According to HSE06@PBE, 3C-SiC has a calculated Eg^dir of 5.745 eV. When SiC (F-43m) is measured, the smallest direct gap is 6.0 eV (cubic, 300 K).
According to DFT (PBEsol), Mo substituting for Ti in trigonal Ti2CrN3 (P-3m1, trigonal) (1 out of 8) has an electronic density of states near the Fermi level (within about 0.4 eV) of 0.454 states/eV per atom, a spin polarization P close to the Fermi level of 9.59 %, a net spin magnetization integrated over the cell of 9.875 μ_B and a largest atomic spin magnetic moment of 2.328 μ_B.
At the DFT (PBEsol) level, monoclinic NaOH (010) (P21/m, monoclinic) (t_film = 8.4 Å) shows a film thickness measured between the outermost atomic centers of 7.881 angstrom and a shortest interatomic distance of 0.974 angstrom.
At the DFT (PBEsol) level, monoclinic SrCaZn4P4 (C2/m, monoclinic) shows an average volume per atom of 19.2 A^3/atom.